First-principles data

At the PBEsol + SOC level, FeB-type HfSi (Pnma) shows a Drude plasma frequency of 2.4 eV, a Fermi velocity vF (rms) of 0.45 ×10⁶ m/s, a N(EF) for both spins of 0.18 per eV per atom, a total e–ph coupling constant of 0.13, a transport EPC parameter of 0.13 and a phonon energy at 50% of the integrated transport EPC strength λtr of 17 meV.
At the DFT (r2SCAN) level, chalcopyrite Ga0.5Al0.5As shows a hole effective mass in the Fröhlich model of 0.49 m0 and a Fröhlich effective mass for electrons of 0.24 m0.